First-principles data

At the RPBE on rescaled PBEsol geometries level, the Sn impurity on the (111) surface of Ir [Fm-3m] (unreconstructed vicinal (332) surface, close-packed B-type steps (triangular microfacet), terrace width 12.5 Å, one Sn per 8.1 Å of step length, relative to Sn substituting for a surface Ir atom at the terrace center) (remark: not checked against measurements) shows a site energy of the solute embedded in the step edge in place of one iridium atom of -0.76 eV, a site energy of the solute embedded in the lower terrace in place of a top-layer iridium atom at the step foot of 1.21 eV, an E_site (solute adatom attached to the step, μ_Ir = E_bulk per atom) of -0.71 eV and an E_site (solute adatom on the terrace, μ_Ir = E_bulk per atom) of -0.20 eV.

According to RPBE on rescaled r²SCAN geometries, the Ru_Cu + C_i defect complex in CuAl2 [I4/mcm] (θ-phase, 96 lattice sites per supercell, pair distance 5.74 Å, sharing no host neighbours, C sitting next to 4 Al atoms) (remark: not checked against measurements; may not be converged with the k-mesh) has a binding energy Eb (positive values indicate an attractive interaction) of 0.016 eV.

At the HSE06 on r²SCAN geometries level, an O atom (bonded to 1 Ga and 2 Zn; 3.52 Å from the defect) at an O vacancy with one H 2.2 Å away (charge -1; as H on metal; the missing O was bonded to 2 Ga and 1 Zn; the metals nearest to the vacant site are Ga at 1.2 Å, Zn at 1.9 Å, Ga at 2.4 Å, Ga at 2.7 Å and Zn at 3.1 Å) in amorphous gallium-zinc oxide (2:1 Ga:Zn) (remark: such values missed their lab check; a learned potential made the glass; metals trap two of the electrons; the sign means little, as η is near 1) shows an oxygen-17 quadrupolar coupling C_Q of -3.70 MHz.

At the optB88-vdW//rev-vdW-DF2 level, TiCl4* + SiI3* -> TiCl3* + SiClI3* on Si/Ti-terminated Ti5Si3 (0001) (remark: the same calculation in rev-vdW-DF2 missed its lab check; the program warned about an electronic state; close to its periodic image, so may depend on the cell's size; a much lower path may exist; the path's real top is probably higher; only an estimate, as no saddle converged) shows an activation energy relative to the separately adsorbed reactants of 2.25 eV.

According to r²SCAN on HSE06 geometries, the point defect S_Si in diamond cubic Si (charge +1, spin 1/2, about Td symmetry, nucleus: Si with 4 Si at 2.35 to 2.36 Å, 3.86 Å from the atom with the most spin, mean of 12 alike) (remark: the isotropic part lacks core polarization) has an isotropic HFCC of ²⁹Si of -4.27 MHz and an anisotropic ²⁹Si hyperfine constant b (A∥ = a + 2b) of -0.50 MHz.

At the ωB97M-V//r²SCAN+rVV10 level, the ligand transfer O* + TiF4 → O-TiF3* + F*, which hands F to a top Zn atom (originally bonded to 3 O) on clean w-ZnO(10-10) (1.34 nm² supercell) (remark: not checked against measurements; a higher saddle may lie on the way; includes a rearrangement of the surface; the ligand ends on another atom; the saddle may be that of another motion) shows a transition-state energy relative to the final state, ETS − EFS of 0.95 eV.

At the optB88-vdW//rev-vdW-DF2 level, *HCOOH → *HCOO + *H on CO*-precovered Mo(110), 7.1 CO* nm⁻² (supercell area of 1.12 nm²) (remark: not checked against measurements) shows an energy change of the surface reaction, each species adsorbed on its own of -0.89 eV.

At the hybrid DFT (HSE06) level, a Ge dangling bond back-bonded to three Ge atoms near the GeO2/Ge(001) interface (1.5 Å into the Ge from interface 2, total charge 0, reaction: Ge-H + H2O → Ge-OH + H2) (remark: one path at one site in one model; the products have a lower arrangement; not checked against measurements) shows a FS energy vs. lone neutral passivated center and H2O(g) of 0.47 eV.

According to rev-vdW-DF2//r²SCAN+rVV10, the removal of one surface atom as Si(g) on O/4H-SiC(11-20) at 14.9 O per nm², starting from the bare surface (1.07 nm² supercell) (remark: not checked against measurements; a lower structure may exist; a rebuilt layer, which a real surface needn't reach; an upper bound) has a removal energy at the easiest site found, with any ligands taken from the surface of 7.05 eV.

According to HSE06 on r²SCAN geometries, an O atom (bonded to 3 Ga; 3.70 Å from the defect) at interstitial H (charge +1; as a hydroxyl; nearest metals Ga at 2.4 Å, Zn at 2.5 Å, Ga at 3.0 Å, Ga at 3.1 Å and Ga at 3.2 Å) in amorphous gallium-zinc oxide (5:1 Ga:Zn) (remark: such values missed their lab check; a learned potential made the glass) has an oxygen-17 quadrupolar coupling C_Q of 6.57 MHz.

According to r²SCAN with semicore states, an In atom (bonded to 6 O at 2.10 to 2.42 Å) in amorphous indium-gallium oxide (2:1 In:Ga) (pristine structure from quench run 5) (remark: such values missed their lab check, which had only other elements; a learned potential made the glass) has a ¹¹⁵In quadrupolar coupling constant C_Q of 207 MHz.

According to r²SCAN on HSE06 geometries, the Ti_Hf–N_O pair in HfSiO4 [I41/amd] (charge 0, spin 1/2, about Cs symmetry, nucleus: Hf with 7 O at 2.10 to 2.28 Å and 1 N at 2.31 Å, 2.31 Å from the atom with the most spin) has a ∫(ρ↑ − ρ↓) dV over the atom's Voronoi cell of -0.011 electrons.

At the r²SCAN+rVV10//rev-vdW-DF2 level, an adlayer of vtms on Al/Cu-terminated η2-CuAl(001) (axes b < c < a) (1.23 nm² cell, vtms: vinyltrimethylsilane, SiC5H12) (remark: not checked against measurements; the surface itself rearranges; a forced packing, past saturation) shows an average adsorption energy per adsorbate at a coverage of 4.1 nm⁻² (negative if bound) of -0.17 eV.

According to hybrid DFT (HSE06), Sr on Ga's site in β-Ga2O3 [C2/m] (charge 0, spin 1/2, on the Ga site with 6 O at a mean 2.00 Å, about C1 symmetry, nucleus: Sr with 7 O at 2.25 to 2.95 Å, part of the defect, 2.39 Å from the atom with the most spin) (remark: a lower, rearranged state exists) has a f-electron spin density integrated over the atomic PAW sphere of 0.001 electrons.

At the LAK on r²SCAN geometries level, the O atom (of those within 4 Å) whose 1s level changes most at an O vacancy (charge 0) in amorphous indium gallium zinc oxide with an atomic ratio of In:Ga:Zn = 2:1:1 (remark: such values missed their lab check; a learned potential made the glass; some sites may ionize in a larger cell; some sites include a lasting rearrangement of the glass) shows a ⟨abs(C_Q)⟩ of ¹⁷O over 3 sites bonded to 3 In of 3.80 MHz, a site-averaged magnitude of C_Q for ¹⁷O coordinated to 3 In and 1 Zn (3 sites) of 2.33 MHz, a ⟨abs(C_Q)⟩ of ¹⁷O over 3 sites bonded to 4 In of 2.26 MHz and an average absolute quadrupolar coupling constant C_Q of O-17, 3 sites bonded to 1 In, 1 Ga and 2 Zn of 2.14 MHz.

At the DFT-PBEsol level, monoclinic P21/c ZrO2 with 3.12% Mg substitution on the cation sublattice and, on the O sublattice, 1.56% charge-compensating plus 1.56% uncompensated vacancies (zero pressure, one Zr31MgO62 SQS) (remark: not checked against measurements) shows a minimum pseudocubic lattice parameter of 5.131 Å, an intermediate pseudo-cubic cell parameter of 5.198 Å and a pseudocubic long-axis length of 5.292 Å.

According to r²SCAN on HSE06 geometries, the H_i–N_B pair in h-BN (at the measured lattice, charge -2, spin 1/2, about C1 symmetry, nucleus: B with 4 N at 1.48 to 1.51 Å, 1.5 Å from the atom with the most spin) has a ¹¹B quadrupolar coupling constant CQ of -1.06 MHz and a ∫(ρ↑ − ρ↓) dV over the atom's Voronoi cell of -0.003 electrons.

At the hybrid DFT (HSE06) level, an added Sb atom (bonded to 3 N at 2.06 to 2.18 Å; 6.6 Å into the amorphous Si3N4 from the interface) at a Si dangling bond (backed by three N) with Sb in place of the Si (charge 0; 6.6 Å into the amorphous Si3N4 from the interface) in a stack of SiO2 film on Si3N4 (remark: one small model of the interface) shows a ground-state IAO charge of Sb of 1.24 e.

According to rev-vdW-DF2, Zr(CH3)I3 adsorbed on Al-terminated D023-ZrAl3(110) has a Zr–H bond distance in the adsorbate of 2.28 Å and a longest zirconium-iodine bond length in the adsorbate of 2.97 Å.

At the r²SCAN+rVV10 level, one Cd atom on free-standing monolayer 1T-PtSe2 with two Se vacancies, one in each face and as close as they can be (where it lands) shows a Bader effective charge of Cd, positive for electron loss of 0.59 e, a Hirshfeld moment on Cd of 0.00 μ_B, a total spin magnetic moment of 0.0 μ_B and a distance of closest approach between Cd and Pt atoms of 2.60 Å.

At the PBE0-D3(BJ)/SMD//B3LYP-D4 with no outer waters level, the aqueous conversion of [Sn(C2H7O7P2)(H2O)4]⁺ (roughly square pyramidal, singlet, ligand bound by 1 phosphoryl O, protonated at alcohol O and phosphoryl O ×3) to [Sn(C2H7O7P2)(H2O)3]⁺ (seesaw, singlet, ligand bound by 1 phosphoryl O, protonated at alcohol O and phosphoryl O ×3) (balanced by liquid water; ligand, in any protonation state: 1-hydroxyethane-1,1-diphosphonate) (remark: not checked against measurements) shows a change in standard Gibbs free energy at 25 °C of -4.0 kJ/mol.

According to DFT (r2SCAN), Ni migration by the vacancy mechanism in Nb4N3 [I4/mmm] (on Nb's site, paired with a vacancy of Nb, rich limits set by the pure elements or spontaneous vacancies, ignoring other compounds) (remark: this method missed its lab check; a lower path may be missing; diffusion in real samples may be far faster) has an activation energy of diffusion with equilibrium vacancies, Nb-rich of 4.83 eV and an activation energy of diffusion with equilibrium vacancies, N-rich of 3.20 eV.

According to harmonic transition-state theory on RPBE//rev-vdW-DF2, the reaction Ru(dmpd)2* → Ru(CH3C(CH)CHC(CH2)CH3)(dmpd)* + H* on Ru(0001) precovered with 5.0 O per nm² (1.59 nm² cell, dmpd: 2,4-dimethylpentadienyl) (remark: may be too fast, as any rise to the separated fragments isn't counted; the reactant is unbound in this method, so this means little) has a decadic logarithm of the forward rate coefficient in s⁻¹ at 200 °C of 10.0, a decadic logarithm of the forward rate coefficient in s⁻¹ at 300 °C of 10.6 and a decadic logarithm of the forward rate coefficient in s⁻¹ at 400 °C of 11.1.

At the hybrid DFT (HSE06) level, a regular As-As bond with added 2 H near the interface of Al2O3 on As-terminated In0.5Ga0.5As(001) (1.2 Å into In0.5Ga0.5As from its As-terminated (001) underside, which forms interface 2 with Al2O3) (remark: one site in one model) shows a total spin magnetisation in charge state 0 of 0.00 μ_B.

At the r²SCAN+rVV10 level, the ligand transfer F* + HCOOH → HCOO* + HF, which hands HCOO to a top Li atom (originally bonded to 5 F) on (100) LiF surface (1.18 nm² supercell) (remark: not checked against measurements) shows a ΔE_ads before reaction (negative if bound) of -0.66 eV.

At the HSE06 on r²SCAN geometries level, CdSe [F-43m] (fully relaxed (111)[1-10] shear deformation) (remark: on a coarse k-mesh that may miss the band edges) shows an Eg at the highest stress reached with r2SCAN of 0.98 eV.

At the RPBE at r²SCAN's lattice level, Be on Ga's site next to F on N's site in wurtzite GaN [P63mc] (charge +1, Cs symmetry, local vibrational mode: the highest of 5) shows a harmonic vibrational frequency of 814 cm-1.

According to r²SCAN molecular dynamics, the recoil ejection of HfS3 from the surface of initially clean monoclinic HfO2(-111) with 5.3 S per nm² substituted for O (outward-normal kick to the whole HfS3 group incl. shared ligands, 3 Hf-O and 5 S-Hf bonds to the surface, Hf 1.44 Å below the highest atom, 1.31 nm² cell, 0 K, one trajectory, 17.5 eV recoil, departing fragment = kicked atoms plus ligands that stayed on them, minus any that broke away) has a force pulling the departing fragment back at t = 15.54 fs of 8.45 eV/Å, a force pulling the departing fragment back at t = 34.06 fs of 7.90 eV/Å, a force pulling the departing fragment back at t = 53.74 fs of 6.18 eV/Å, a force pulling the departing fragment back at t = 77.72 fs of 2.56 eV/Å, a force pulling the departing fragment back at t = 107.72 fs of 0.65 eV/Å and a force pulling the departing fragment back at t = 137.72 fs of 3.01 eV/Å.

According to transition-state theory on HSE06//r²SCAN+rVV10 with r²SCAN+rVV10's prefactor, In/1T-HfS2 monolayer (single adatom) (remark: the same calculation in r2SCAN+rVV10 missed its lab check on barriers; the program warned about an electronic state; may depend on the cell and k-mesh) has a rate constant k_hop(25 °C) per path, easiest direction of 3.3e+10 s⁻¹.

At the DFT-PBEsol level, NbOClBr monolayer, NbOI2 structure type, alternately Cl- and Br-bridged, dimerized across Cl (polar input structure, geometry optimized) (remark: the same calculation in r2SCAN+rVV10 missed its lab check) shows a polar displacement of the metals along the metal-oxygen chain axis of 0.107 Å.

According to r²SCAN ΔSCF, an O atom (neighbours In at 2.02 Å (which has 5 O), In at 2.07 Å (5 O), In at 2.31 Å (5 O); 2.58 Å from the defect) at interstitial H (charge -1; as H on metal; nearest metals Zn at 1.6 Å, In at 2.3 Å, In at 2.6 Å, Zn at 3.7 Å and Ga at 3.7 Å) in amorphous indium gallium zinc oxide with an atomic ratio of In:Ga:Zn = 3:1:1 (remark: not checked against measurements; a learned potential made the glass; usually not the lowest form at this charge; includes a lasting rearrangement of the glass; without the cell's charged background, about 0.2 eV higher per unit of positive charge) has a XPS chemical shift ΔEb of the O 1s level relative to its mean in the defect-free film of -0.55 eV.

At the DD-RSH-CAM level, Bi on S's site in Ge4SeS3 [P-1] (an ordered alloy, on the 2i site with 3 Ge neighbours at a mean 2.43 Å) (remark: this charge state isn't settled) shows a nearest-neighbour Bi–Ge distance, charge state +2 of 2.80 Å and a Bi off-site displacement, q = +2 of 0.10 Å.